| Formula | Space group | System | Functional | Result |
|---|---|---|---|---|
| Rb2AlF6 | P-3m1 | on the lattice of K2AlF6 | DFT (PBEsol) | mean distance to the nearest neighbour 2.023 Å; mean distance from the Rb site to its 12 nearest neighbours 2.860 Å |
| AlB2-type zirconium diboride | - | +4.5% shear strain between [11-20] and [1-100] | r2SCAN meta-GGA | mean distance to the nearest neighbour 2.033 Å; shortest distance from B to its first shell of neighbours 1.786 Å; longest distance from B to its first shell of neighbours 1.875 Å |
| Ca4GeAs | P4/mmm | on the lattice of Ca4SnAs | r2SCAN meta-GGA | mean distance to the nearest neighbour 3.135 Å; mean distance from the Ge site to its 8 nearest neighbours 3.131 Å |
| Ti2Mo2Se5Te3 | P3m1 | +3% biaxial strain in the (0001) plane, other dimensions held | r2SCAN+rVV10 | mean distance to the nearest neighbour 2.625 Å; shortest distance from Mo to its first shell of neighbours 2.589 Å; longest distance from Mo to its first shell of neighbours 2.743 Å |
| Sr3CaSe8 | P2 | +2.4% uniaxial strain along [001], other dimensions held | HSE06 hybrid DFT | mean distance to the nearest neighbour 2.661 Å; shortest distance from Se to its first shell of neighbours 2.410 Å; longest distance from Se to its first shell of neighbours 2.416 Å |
| Sc2TiN | Immm | on the lattice of Sc2ZrN | r2SCAN meta-GGA | mean distance to the nearest neighbour 2.219 Å; mean distance from the Ti site to its 2 nearest neighbours 2.238 Å |
| stannite Cu2CdSiTe4 | I-42m | -3% uniaxial strain along [100], other dimensions held | HSE06 hybrid DFT | mean distance to the nearest neighbour 2.569 Å; shortest distance from Cu to its first shell of neighbours 2.567 Å; longest distance from Cu to its first shell of neighbours 2.568 Å |
| Rb2HfIBr5 | I4mm | +2.25% shear strain between [110] and [001] | r2SCAN meta-GGA | mean distance to the nearest neighbour 2.907 Å; shortest distance from I to its first shell of neighbours 2.872 Å; longest distance from I to its first shell of neighbours 2.872 Å |
| BeMgZn2S4 | P-42m | -1.5% biaxial strain in the (100) plane, other dimensions held | r2SCAN meta-GGA | mean distance to the nearest neighbour 2.208 Å; shortest distance from S to its first shell of neighbours 2.129 Å; longest distance from S to its first shell of neighbours 2.386 Å |
| Ga2Al2BP5 | R3m | on the lattice of Ga2Al2BAs5 | r2SCAN meta-GGA | mean distance to the nearest neighbour 2.323 Å; mean distance from the P site to its first shell of neighbours 2.389 Å |
| Sr2CuInO3Se | P4/nmm | on the lattice of Sr2CuInO3S | HSE06 hybrid DFT | mean distance to the nearest neighbour 2.268 Å; mean distance from the Se site to its 4 nearest neighbours 2.503 Å |
| C54 TiSi2 | Fddd | +2.4% uniaxial strain along [001], other dimensions held | r2SCAN meta-GGA | mean distance to the nearest neighbour 2.571 Å; shortest distance from Ti to its first shell of neighbours 2.594 Å; longest distance from Ti to its first shell of neighbours 2.784 Å |